First-principles data

When the (10-10) Ca(OH)I surface in P63mc, no. 186 is calculated with r²SCAN+rVV10, the surface energy σ is 0.3 J m-2.
We ran DFT-r2SCAN on 2H-LiNbS2 in P63/mmc, no. 194 and found that its LTC in the direction of easiest heat flow at 300 K from the phonon Boltzmann equation at the r2SCAN level is 19.27 W/m·K.
When FeAlTiO5 in Cmc21, no. 36 is calculated with r²SCAN+U, the maximum magnetic moment on an individual atom is 3.90 μB and the energetic preference for ferromagnetism over the lowest-lying alternative ordering is -70 meV per magnetic atom.
We ran DD-r²SCANH with spin-orbit coupling on NaLaZr2O6 in Imm2, no. 44 and found that its minimum direct energy gap less the fundamental gap with the dielectric-dependent hybrid DD-r²SCANH is 0.10 eV.
When Ag3Se4Cl in R3m, no. 160 is calculated with DFT-HSE06, the computed minimum direct band gap is 1.48 eV.
We ran r²SCAN+rVV10 on La4Nb3VO16 in P-4, no. 81 and found that its bulk elastic modulus is 126 GPa.
When SnW2O8 in C2/c, no. 15 is calculated with DFT-HSE06, the computed minimum direct band gap is 4.25 eV.
We ran DFT-r2SCAN on Sc3Ru3CP2 in P-62m, no. 189 and found that its net magnetization is 0.0 μB per atom.
When BaBi3 in Pm-3m, no. 221 is calculated with r²SCAN+rVV10, from the Fermi surface, the average plasma frequency is 6.28 eV.
When Ba2CuZn in P63/mmc is calculated with rev-vdW-DF2, the net magnetization is 0.0 μB per atom.
We ran DD-r²SCANH with spin-orbit coupling on As2SO6 in P21212 and found that its computed electronic band gap is 7.2 eV.
We ran r²SCAN+rVV10, quasi-harmonic to first order on BaGe7P12 in R-3, no. 148 and found that its axial thermal expansivity (1/c)(dc/dT) at 300 K from the r2SCAN meta-GGA is 7.8 ppm/°C.
When Pd13Zn3 in Amm2, no. 38 is calculated with r²SCAN, from the optical spectrum, the plasma frequency of the Drude term is 4.35 eV.
We ran r²SCAN+U on CoMnV4O12 in C2/m, no. 12 and found that its bulk elastic modulus is 67 GPa.
We ran DFT-r2SCAN on CsNa2AsO4 in I-42m, no. 121 and found that its aa component of the lattice thermal conductivity tensor at 300 K (BTE with r2SCAN force constants) is 1.64 W/m·K, its lattice thermal cond. κ_latt ∥ b (T = 300 K, r2SCAN, Boltzmann eq.) is 1.64 W/m·K, its lattice thermal conductivity along the c axis at 300 K (BTE, r2SCAN) is 1.32 W/m·K, its Λ at κ_cum/κ_L = 0.5 (r2SCAN phonon BTE, 300 K) is 8.2 nm, its isotope-pure κ_ph at T = 300 K, averaged over directions (BTE, r2SCAN) is 1.53 W/m·K and its four-phonon contribution to the total scattering rate of heat-carrying phonons at 300 K (BTE, r2SCAN) is 14.5 %.
We ran r²SCAN+rVV10 on In5As3S3 in Pmm2, no. 25 and found that its computed minimum direct band gap is 0.64 eV.
We ran DFT-r2SCAN on Hf2N2Se in P-3m1, no. 164 and found that its computed electronic band gap is 0.9 eV.
When Ag2CdGeTe2Se2 in C2, no. 5 is calculated with DFT-HSE06, the computed electronic band gap is 0.7 eV.
When AsN9 in P21/c is calculated with DFT-r2SCAN, the ρ is 2.26 g/cm3, the formation energy ΔE_cp relative to the most competing phases is 698 meV atom⁻¹ and the E_coh is 3.91 eV atom⁻¹.
We ran DFT-r2SCAN on AgHg2AlTe4 in I-4, no. 82 and found that its shear modulus is 15 GPa and its E is 41 GPa.
We ran r²SCAN+rVV10 on YCuTe2 in P2/m and found that its bulk elastic modulus is 50 GPa.
We ran DFT-r2SCAN on Heusler Cu2HfAl and found that its photon-energy span of the hyperbolic band is 0.00 eV, its chroma C* is 15, its CIE L* is 75.2, its red–green coordinate a* is 2, its b* is 15 and its lowest plasma energy ħω_p over all polarisations is 5.82 eV.
We ran r²SCAN, from the optical spectrum on TaNb2Au in Cmmm, no. 65 and found that its plasma frequency of the Drude term is 5.42 eV.
We ran DFT-r2SCAN on Li3Ni4CoO8 in C2/m and found that its photon-energy span of the hyperbolic band is 0.00 eV, its chroma C* is 5, its CIE L* is 55, its red–green coordinate a* is -3, its b* is -4 and its planar-surface α_s is 76 %.
We ran DFT-HSE06 on painite (CaAl9ZrO15(BO3)) (temperature: 300) and found that its average lattice thermal conductivity without isotope scattering at 300 K from the Boltzmann transport equation using HSE06 is 6.36 W/m·K, its relative contribution of four-phonon processes to the scattering of heat-carrying modes at 300 K, from the Boltzmann transport equation with HSE06 is 4.0 % and its phonon mean free path at 50% cumulative lattice thermal conductivity at 300 K (BTE, HSE06) is 28.7 nm.
We ran DFT-HSE06 on Mg3Hg2Se5 in I-4m2, no. 119 and found that its computed minimum direct band gap is 1.45 eV.
We ran DFT-r2SCAN on Mg4In3 in Immm, no. 71 and found that its formation enthalpy is -0.1 eV atom⁻¹.
We ran r²SCAN+rVV10 on ZrW2O8 in C2/c, no. 15 and found that its formation enthalpy is -2.7 eV atom⁻¹.
We ran r²SCAN+rVV10 on the (10-10) surface of hexagonal InGaO3 in P63/mmc and found that its surface energy σ is 1.4 J m-2.
We ran Boltzmann equation in the hybrid HSE06 on LaWBO6 in P21, no. 4 and found that its ratio of coherences' conductivity κ_C to total lattice thermal conductivity at 300 K (Boltzmann equation, HSE06) is 14.44 %, its lattice thermal conductivity anisotropy ratio κ_max/κ_min at 300 K (BTE, HSE06) is 2.89, its lowest directional lattice thermal conductivity at 300 K from the Boltzmann transport equation with HSE06 is 1.44 W/m·K, its average phonon linewidth-to-frequency ratio at 300 K from the Boltzmann transport equation with HSE06 is 2.98 % and its Tr(κ_ph)/3 at 300 K at the HSE06 level is 2.45 W/m·K.
We ran DFT-r2SCAN on the (41-1) surface of Ba3Cu4As4 in C2/m and found that its surface energy σ is 0.6 J m-2.
We ran HSE06 with spin-orbit coupling where it matters, over all directions on Zn2GaO2N in Cmc21, no. 36 and found that its m_e* is 0.23 mₑ.